DFT results

Compound & Symmetry & Case & Method & Remark & Result \\
\hline
beta-Ga2O3 & C2/m & interstitial C, net spin 1 μB at charge +3 and 0 μB at charge +2, in a metastable form at charge +3 & HISS + one-dimensional multiphonon theory with HSE06 coupling & one charge is never the lowest (negative U); one vibration describes it poorly; the host also self-traps holes; the repulsion is overstated; such values missed their lab check badly, and real capture can be far faster & direct non-radiative multiphonon capture cross-section for holes at 300 K, defect initially in charge state +2 1.7e-24 cm² \\
m-hafnium dioxide & - & interstitial C atom (C(i)), spin magnetic moments of 1 and 0 μB in charge states +3 and +2, respectively, metastable in charge state +3 & HISS + one-dimensional multiphonon theory with HSE06 coupling & one charge is never the lowest (negative U); the host also self-traps holes; the repulsion is overstated; such values missed their lab check badly, and real capture can be far faster & direct non-radiative multiphonon capture cross-section for holes at 300 K, defect initially in charge state +2 8.3e-20 cm² \\
wurtzite ZnO & P63mc & interstitial N, net spin 2 μB at charge +1 and 1 μB at charge 0 & HSE06 + one-dimensional multiphonon theory & other routes probably dominate; such values missed their lab check badly, and real capture can be far faster & direct nonradiative multiphonon electron capture cross section at T = 300 K, initial charge state +1 2.4e-18 cm²; direct nonradiative multiphonon electron capture cross section at T = 150 K, initial charge state +1 1.2e-18 cm²; direct nonradiative multiphonon electron capture cross section at T = 450 K, initial charge state +1 3.4e-18 cm²; direct multiphonon electron capture coefficient at 300 K for the defect in charge state +1 5.7e-11 cm³/s; local Arrhenius activation energy of the electron-capture cross-section σn at about 300 K, trap charge +1 before capture 0.03 eV \\
wurtzite GaN & P63mc & interstitial Ga, net spin 0 μB at charge +3 and 1 μB at charge +2 & DD-r2SCAN + one-dimensional multiphonon theory with HSE06 coupling & from an extrapolated curve; near or past the s-wave limit, so it only shows fast capture; such values missed their lab check badly, and real capture can be far faster & direct nonradiative multiphonon electron capture cross section at T = 300 K, initial charge state +3 2.7e-13 cm² \\
β-Si3N4 & P63/m & Bi on Si's site, net spin 0 μB at charge +1 and 1 μB at charge 0 & r2SCAN + one-dimensional multiphonon theory with HSE06 coupling & one charge is never the lowest (negative U); such values missed their lab check badly, and real capture can be far faster & direct non-radiative multiphonon capture cross-section for holes at 300 K, defect initially in charge state 0 2e-17 cm² \\
hexagonal lanthanum(III) oxide & P-3m1, no. 164 & La vacancy (V(La)), spin magnetic moments of 0 and 1 μB in charge states -1 and -2, respectively, metastable in charge state -2 & r2SCAN + one-dimensional multiphonon theory with HSE06 coupling & one charge is never the lowest (negative U); the carrier changes its orbital on the way; one vibration describes it poorly; the host also self-traps holes; from an extrapolated curve; other routes probably dominate; near or past the s-wave limit, so it only shows fast capture; such values missed their lab check badly, and real capture can be far faster & direct non-radiative multiphonon capture cross-section for holes at 300 K, defect initially in charge state -2 1.9e-16 cm² \\
baddeleyite (zirconium oxide) & - & Zr-site W (W(Zr)), net magnetization 2 μB (q = 0), 3 μB (q = -1) & HSE06 + one-dimensional multiphonon theory & other routes probably dominate; such values missed their lab check badly, and real capture can be far faster & direct nonradiative multiphonon electron capture cross section at T = 300 K, initial charge state 0 2.7e-18 cm²; direct nonradiative multiphonon electron capture cross section at T = 150 K, initial charge state 0 2.2e-19 cm²; direct nonradiative multiphonon electron capture cross section at T = 450 K, initial charge state 0 8.1e-18 cm²; direct multiphonon electron capture coefficient at 300 K for the defect in charge state 0 1.8e-11 cm³/s; local Arrhenius activation energy of the electron-capture cross-section σn at about 300 K, trap charge 0 before capture 0.08 eV \\
hafnon (hafnium(IV) silicate) & - & Si-site P (P(Si)), net magnetization 1 μB (q = 0), 0 μB (q = -1) & HISS + one-dimensional multiphonon theory with HSE06 coupling & one charge is never the lowest (negative U); it has rearranged away from the named sites; one vibration describes it poorly; other routes probably dominate; depends on where the coupling is taken; such values missed their lab check badly, and real capture can be far faster & direct non-radiative multiphonon capture cross-section for holes at 300 K, defect initially in charge state -1 1.4e-23 cm² \\
wurtzite aluminium nitride & P63mc, no. 186 & Al-site Ru (Ru(Al)), net magnetization 0 μB (q = +1), 1 μB (q = 0) & r2SCAN + one-dimensional multiphonon theory with HSE06 coupling & other routes probably dominate; such values missed their lab check badly, and real capture can be far faster & direct non-radiative multiphonon capture cross-section for holes at 300 K, defect initially in charge state 0 7.7e-24 cm² \\
rutile titanium(IV) oxide & P42/mnm, no. 136 & Ti-site Ag (Ag(Ti)), net magnetization 0 μB (q = +1), 1 μB (q = 0) & HSE06 + one-dimensional multiphonon theory & the same atoms are lower as another defect; depends on the cell's size; the host also self-traps holes; other routes probably dominate; such values missed their lab check badly, and real capture can be far faster & direct non-radiative multiphonon capture cross-section for holes at 300 K, defect initially in charge state 0 6.6e-18 cm²; direct non-radiative multiphonon capture cross-section for holes at 150 K, defect initially in charge state 0 1e-17 cm²; direct non-radiative multiphonon capture cross-section for holes at 450 K, defect initially in charge state 0 4.8e-18 cm²; direct multiphonon rate coefficient for hole capture at T = 300 K into the defect with initial charge q = 0 4.8e-11 cm³/s; Ea of the hole-capture cross-section σp(T) around 300 K (initial charge state q = 0) -0.02 eV \\
corundum (aluminium oxide) & - & O vacancy (V(O)), net magnetization 0 μB (q = +2), 1 μB (q = +1) & r2SCAN + one-dimensional multiphonon theory with HSE06 coupling & other routes probably dominate; such values missed their lab check badly, and real capture can be far faster & direct nonradiative multiphonon electron capture cross section at T = 300 K, initial charge state +2 2e-23 cm²; direct non-radiative multiphonon capture cross-section for holes at 300 K, defect initially in charge state +1 1.2e-23 cm² \\
InGaZnO4 (indium gallium zinc oxide) & P2/m, no. 10 & interstitial F atom (F(i)), cation-ordered cell, M = 1 μB at charge 0, M = 0 μB at charge -1 & HISS + one-dimensional multiphonon theory with HSE06 coupling & one vibration describes it poorly; other routes probably dominate; such values missed their lab check badly, and real capture can be far faster & direct nonradiative multiphonon electron capture cross section at T = 300 K, initial charge state 0 2e-17 cm² \\
4H-carborundum & - & interstitial Pt atom (Pt(i)), net magnetization 1 μB (q = +1), 0 μB (q = 0) & DD-r2SCAN + one-dimensional multiphonon theory with HSE06 coupling & from an extrapolated curve; depends on where the coupling is taken; such values missed their lab check badly, and real capture can be far faster & direct non-radiative multiphonon capture cross-section for holes at 300 K, defect initially in charge state 0 1.6e-17 cm² \\
c-indium sesquioxide & - & In-site Ni (Ni(In)), 6-fold O-coordinated In site, mean distance 2.18 Å, total magnetic moment 0 μB for q = +1 and 1 μB for q = 0 & DD-r2SCAN + one-dimensional multiphonon theory with HSE06 coupling & a lower electronic state was found; the host also self-traps holes; other routes probably dominate; such values missed their lab check badly, and real capture can be far faster & direct non-radiative multiphonon capture cross-section for holes at 300 K, defect initially in charge state 0 3.1e-16 cm² \\
germanium-I & - & Cu at a substitutional site (Cu(Ge)), net magnetization 2 μB (q = -1), 1 μB (q = -2) & DD-r2SCAN + one-dimensional multiphonon theory with HSE06 coupling & the spin is unsure; depends on the cell's size; from an extrapolated curve; other routes probably dominate; such values missed their lab check badly, and real capture can be far faster & direct nonradiative multiphonon electron capture cross section at T = 300 K, initial charge state -1 4.6e-21 cm² \\
elemental silicon-I & - & interstitial B atom (B(i)), net magnetization 0 μB (q = +1), 1 μB (q = 0) & HISS + one-dimensional multiphonon theory with HSE06 coupling & one charge is never the lowest (negative U); the carrier changes its orbital on the way; such values missed their lab check badly, and real capture can be far faster & direct non-radiative multiphonon capture cross-section for holes at 300 K, defect initially in charge state 0 3.8e-18 cm² \\
α-quartz silicon(IV) oxide & P3221, no. 154 & Si-site Nb (Nb(Si)), net magnetization 0 μB (q = +1), 1 μB (q = 0) & HISS + one-dimensional multiphonon theory with HSE06 coupling & the carrier changes its orbital on the way; from an extrapolated curve; other routes probably dominate; depends on where the coupling is taken; such values missed their lab check badly, and real capture can be far faster & direct nonradiative multiphonon electron capture cross section at T = 300 K, initial charge state +1 6.1e-20 cm² \\
zinc-blende SiGe & - & pair made of a Si vacancy and an interstitial F atom (V(Si)–F(i)), atomically ordered alloy, net magnetization 2 μB/cell (q = -1), 1 μB/cell (q = -2) & DD-r2SCAN + one-dimensional multiphonon theory with HSE06 coupling & the same atoms are lower as another defect; the spin is unsure; such values missed their lab check badly, and real capture can be far faster & direct nonradiative multiphonon electron capture cross section at T = 300 K, initial charge state -1 1.5e-16 cm² \\
Si2N2O (disilicon dinitride oxide) & Cmc21, no. 36 & interstitial H atom (H(i)), net magnetization 1 μB (q = 0), 0 μB (q = -1) & r2SCAN + one-dimensional multiphonon theory with HSE06 coupling & one charge is never the lowest (negative U); one vibration describes it poorly; from an extrapolated curve; other routes probably dominate; near or past the s-wave limit, so it only shows fast capture; such values missed their lab check badly, and real capture can be far faster & direct non-radiative multiphonon capture cross-section for holes at 300 K, defect initially in charge state -1 1e-13 cm² \\
HfZrO4 (hafnium zirconate) & Pc, no. 7 & Hf-site Pt (Pt(Hf)), net magnetization 0 μB (q = 0), 1 μB (q = -1) & DD-r2SCAN + one-dimensional multiphonon theory with HSE06 coupling & the host also self-traps holes; other routes probably dominate; depends on where the coupling is taken; such values missed their lab check badly, and real capture can be far faster & direct non-radiative multiphonon capture cross-section for holes at 300 K, defect initially in charge state -1 6e-20 cm² \\